Calculated properties

Crystal, Case, Functional, Remark, Activation barrier from the adsorbed reactant [eV]
reaction Zn(hfac)* → Zn* + hfac* on Rh(111), hfac: hexafluoroacetylacetonate, r2SCAN+rVV10//rev-vdW-DF2, the same calculation in rev-vdW-DF2 missed its lab check; the slab's lower magnetic state isn't used, 0.41